At the r²SCAN+rVV10 level, a neutral Sc-on-Fe antisite in ScFe4Al8 [I4/mmm] (26-atom cell) shows a density of states within about 0.4 eV of the Fermi level of 0.466 states/eV per atom, a spin polarisation near the Fermi level of -27.36 %, a net spin moment of the cell of 11.09 μB and a largest spin moment on one atom of 2.089 μB. At the rVV10 level, Hf2Zr3S7Se3 [Cm] (remark: doubtful) shows a mean electron mass of 0.63 m_e. At the LDA level, a (001)-oriented film of Ge1 Hf1 (ca. 10 Å thick) shows a density of states within about 0.2 eV of the Fermi level of 0.345 states/eV per atom. At the rev-vdW-DF2 level, Al1 As1 In3 N3 [Pm, no. 6] shows a density of states within about 0.4 eV of the Fermi level of 0.108 states/eV per atom. According to r²SCAN+SOC, a Nb1 Pt1 Si1(010) slab [Pnma, no. 62] (slab thickness = 5.7 Å) has a calculated band gap of 0.00 eV. According to r²SCAN+SOC, Pb at the Ga position (PbGa) in Co1 Ga1 Pd1 Ti1 [I4̄m2, no. 119] (1/8 substitution) has a density of states within about 0.4 eV of the Fermi level of 0.639 states/eV per atom. According to PBEsol, a Ba1 Cu1 Sr2(112̄0) slab [R3̄m, no. 166] (slab thickness = 10.9 Å) has a surface energy of 0.50 J/m2. According to HSE12s, an Ag2 Ca3(101) slab [P4/mbm, no. 127] (slab thickness = 11.4 Å) has a work function of 2.97 eV. At the vdW-DF3-opt2 level, Ni1 Ti1 Zr2 [P4mm, no. 99] shows a calculated band gap of 0.00 eV. At the r²SCAN level, the (100) face of barium cobaltate (BaCoO₃) [Cmcm, no. 63] (slab thickness = 5.7 Å) shows a surface energy of 0.65 J/m2. According to LDA, In at the Si position (InSi) in thortveitite-type scandium pyrosilicate (1/8 substitution) has a net spin moment of the cell of 1 μB and a largest spin moment on one atom of 0.147 μB. According to r²SCAN, Ge3 Sn1 Y3 [Cmcm, no. 63] has a density of states within about 0.4 eV of the Fermi level of 0.307 states/eV per atom and an energy of mixing from Y3Ge4 and Y3Sn4 in the Cmcm structure of -28.01 meV/atom. According to r²SCAN+D3(BJ), a neutral Pt-on-Se antisite (site 4 of 4) in Hf3PtSe8 [P-3m1] (48-atom cell, from the pure elements) has a defect formation energy of 1.95 eV. At the r²SCAN+D3(BJ) level, P at the S position (PS) in Cu2 Ge1 S2 Te2 Zn1 [C2, no. 5] (1/8 substitution) shows a calculated widest gap near the Fermi level of 0.203 eV and a calculated gap between filled and empty levels of 0.000 eV. At the HSE06 level, the (11-20) surface of NiAgCu2 [R-3m] (7.9 Å film) (remark: doubtful: it includes the strain energy of another functional's geometry) shows a surface energy of 0.71 J/m2. At the rVV10 level, Fe2 Ge3 Mn3 [Fmmm, no. 69] shows a net moment of 0.40 μB/atom.